{"compound": "zircon-type HfSiO₄", "system": "nearest-neighbor Si_Hf–Si_Hf pair, charge -1, spin 1/2, about C1 symmetry, nucleus: O with 2 Si at 1.60 to 1.63 Å, 2.75 Å from the atom with the most spin", "method": "HSE06", "remark": "this charge is never the stable one", "principal ¹⁷O hyperfine value (smallest in size) [MHz]": -61.2, "principal ¹⁷O hyperfine value (middle in size) [MHz]": -61.3, "principal ¹⁷O hyperfine value (largest in size) [MHz]": -80.9, "core-polarization part of the isotropic ¹⁷O hyperfine coupling [MHz]": 3.93}
{"compound": "monoclinic HfO₂", "space_group": "P2₁/c", "system": "nearest-neighbor Zr_Hf–F_O pair, charge 0, spin 1/2, on the O site with 3 Hf at a mean 2.08 Å, about C1 symmetry, nucleus: O with 3 Hf at 2.12 to 2.25 Å and 1 Zr at 2.24 Å, 2.24 Å from the atom with the most spin", "method": "HSE06", "principal ¹⁷O hyperfine value (smallest in size) [MHz]": 5.82, "principal ¹⁷O hyperfine value (middle in size) [MHz]": 8.27, "principal ¹⁷O hyperfine value (largest in size) [MHz]": -11.3, "core-polarization part of the isotropic ¹⁷O hyperfine coupling [MHz]": 2.93}
{"compound": "alpha-Al₂O₃", "space_group": "R3̄c", "system": "nearest-neighbor F_O–C_Al pair, charge +3, spin 1/2, about C1 symmetry, nucleus: O with 3 Al at 1.88 to 2.00 Å, with the most spin", "method": "HSE06", "principal ¹⁷O hyperfine value (smallest in size) [MHz]": 65.6, "principal ¹⁷O hyperfine value (middle in size) [MHz]": 65.9, "principal ¹⁷O hyperfine value (largest in size) [MHz]": -289, "core-polarization part of the isotropic ¹⁷O hyperfine coupling [MHz]": 99.5}
{"compound": "alpha-quartz SiO₂", "system": "nearest-neighbor Cuᵢ–Ga_Si pair, charge +1, spin 1/2, about C1 symmetry, nucleus: O with 1 Si at 1.64 Å, 1 Cu at 1.85 Å and 1 Ga at 1.91 Å, 1.85 Å from the atom with the most spin", "method": "HSE06", "principal ¹⁷O hyperfine value (smallest in size) [MHz]": -19.4, "principal ¹⁷O hyperfine value (middle in size) [MHz]": -19.6, "principal ¹⁷O hyperfine value (largest in size) [MHz]": -60.8, "core-polarization part of the isotropic ¹⁷O hyperfine coupling [MHz]": 10.1}